| Compound | Symmetry | Theory | Density of states at the Fermi level [per eV per atom] |
|---|---|---|---|
| tetragonal Sn3Zn4MgSr2 | P-4m2, No. 115 | r2SCAN | 0.29 |
| monoclinic Au2IrCoLa8 | P2/m, No. 10 | r2SCAN | 1.12 |